amorphous Si3N4 with 4.3 NH2 and 4.3 NH per nm², surface Si atom (bonded to 4 N, and to N of the adsorbate; 1.6 Å below the adsorbate-free surface's top heavy atom) beside the adsorbed product of the step N-H* + Hf(NMe2)4 → N-Hf(NMe2)3* + HNMe2, coverage 0.86 per nm² | r2SCAN+rVV10 (remark: one small patch, and a learned potential made the glass; the surface is metastable, as it has a lower form; the product may have lower forms) | d$_{min}$(Si–N): 1.76 Å | largest bond length d(Si–N): 1.93 Å | silicon–nitrogen bond distance to the adsorbate: 2.00 Å